GaNpSn₂Br₈ (P2/m, no. 10)
functional: HSE
calculated band gap: 2.66 eV

Bi₆CrO₁₂ (R-3, no. 148)
functional: HSE
calculated band gap: 1.05 eV

Ag3(CO3)2 (P-1)
functional: HSE
calculated band gap: 1.02 eV

K₃Os(SO₂)(CN)₄·H₂O (P-1, no. 2)
functional: HSE
calculated band gap: 3.45 eV

Y₄BiSe₃ (Cmmm, no. 65)
functional: r²SCAN+rVV10
calculated band gap: 0.00 eV

Zr₂Cr₄Si₃C₃ (C2/c, no. 15)
functional: r²SCAN
calculated band gap: 0.00 eV

Y₅GaS₄ (I4/m, no. 87)
functional: HSE
calculated band gap: 0.00 eV

La₂Zn₄Ga₃Al (P-4m2, no. 115)
functional: r²SCAN
calculated band gap: 0.00 eV

Ni₄InSe₈ (F-43m, no. 216)
functional: HSE
calculated band gap: 0.00 eV

Li2Mg3H8 (Cmce)
functional: HSE
calculated band gap: 4.22 eV

Sc3CoSn3 (C2/m)
functional: HSE
calculated band gap: 0.00 eV

TlMoHBr₆ (C2, no. 5)
functional: HSE
calculated band gap: 1.12 eV

Ti2Pt2GaBi (I-42d)
functional: HSE
calculated band gap: 1.21 eV

Ba₂MgPt₄In₃ (P-4m2, no. 115)
functional: r²SCAN
calculated band gap: 0.00 eV

LaCuPF (P4/nmm, no. 129)
functional: HSE
calculated band gap: 0.00 eV

BaAg₆F₁₂ (R-3m, no. 166)
functional: HSE
calculated band gap: 0.51 eV